1. O6Sn2TiZr (space group No. 99): DFT-r2SCAN mh* (harmonic average over directions) 0.514 m_0
2. InSbSeTe2, isolated sheet: DFT-PBE mh* (harmonic average over directions) 0.307 m_0
3. AgRb2Sb (space group No. 63): DFT (LDA) (remark: doubtful) mh* (harmonic average over directions) 2.107 m_0
4. AlGaO3 (space group No. 31), +0.5% biaxial strain in the (001) plane: DFT (LDA) (remark: doubtful) mh* (harmonic average over directions) 2.431 m_0
5. GeSiS4 (space group I-4): DFT-PBEsol (remark: doubtful) mh* (harmonic average over directions) 1.103 m_0
6. InGa4P3Sb2 (space group Cm): DFT-PBEsol mh* (harmonic average over directions) 0.080 m_0
7. InGa2AlO6 (space group R3): DFT-PBE (remark: doubtful) mh* (harmonic average over directions) 1.681 m_0
8. NbOI2 (niobium oxide diiodide), isolated sheet: DFT-PBEsol (remark: doubtful) mh* (harmonic average over directions) 1.932 m_0
9. HfO9Sr3Ti2 (space group No. 123), +2.4% uniaxial strain along [001]: r²SCAN+rVV10 mh* (harmonic average over directions) 1.642 m_0
10. LaLuO6Y2 (space group No. 6), -3% uniaxial strain along [010]: DFT-PBEsol (remark: doubtful) mh* (harmonic average over directions) 1.107 m_0
11. C2N2Se2Sr (space group No. 15): DFT-PBEsol (remark: doubtful) mh* (harmonic average over directions) 1.701 m_0
12. HfO8SrTa2 (space group No. 8), -0.75% biaxial strain in the (001) plane: DFT-PBEsol mh* (harmonic average over directions) 2.198 m_0, E(ε) − E(0) 1.258 meV/atom, mean in-plane stress σ∥ (positive = tensile) -1.624 GPa
13. SiO2 (silica) (space group No. 46), +2% biaxial strain in the (001) plane: DFT-PBEsol (remark: doubtful) mh* (harmonic average over directions) 3.106 m_0
14. Nb2O7Pb2 pyrochlore, -1.6% biaxial strain in the (001) plane: DFT (LDA) (remark: doubtful) mh* (harmonic average over directions) 1.576 m_0
15. Cs2PdF6 (space group Fm-3m), +2% uniaxial strain along [111], other dimensions held: DFT-r2SCAN (remark: doubtful) mh* (harmonic average over directions) 6.160 m_0, E(ε) − E(0) 0.038 meV/atom
16. Al4PAs3 (space group Amm2): DFT-PBE mh* (harmonic average over directions) 0.250 m_0, Hill shear modulus 41.61 GPa, VRH-averaged elastic modulus E 104.4 GPa, Poisson's ratio (Voigt–Reuss–Hill average) 0.254, estimated Vickers hardness (empirical correlation) 6.282 GPa
17. YNbO4 (yttrium niobate) (space group No. 115): DFT-PBEsol mh* (harmonic average over directions) 1.365 m_0
18. O6PbSc2Zr (space group No. 121): DFT-PBEsol mh* (harmonic average over directions) 1.352 m_0
19. Ta2O5 (tantalum pentoxide) (space group No. 55), +2.4% biaxial strain in the (010) plane, other dimensions held: DFT (LDA) (remark: doubtful) mh* (harmonic average over directions) 5.438 m_0
20. GaBN2 (space group P-6m2): DFT (LDA) mh* (harmonic average over directions) 0.551 m_0, Hill shear modulus 36.12 GPa, VRH-averaged elastic modulus E 97.97 GPa, elastic modulus C11 463.0 GPa, elastic modulus C12 380.1 GPa
21. O (oxygen) (space group No. 154): GLLB-SC mh* (harmonic average over directions) 3.745 m_0
22. S6SiZn4 (space group No. 9): PW91 mh* (harmonic average over directions) 0.659 m_0
23. AlAs3GaIn (space group No. 8), +1% uniaxial strain along [001], other dimensions held: PBEsol+D3 mh* (harmonic average over directions) 0.101 m_0
24. B2HgO6Sr2 (space group No. 166), -1% biaxial strain in the (0001) plane: DFT-PBE (remark: doubtful) mh* (harmonic average over directions) 1.316 m_0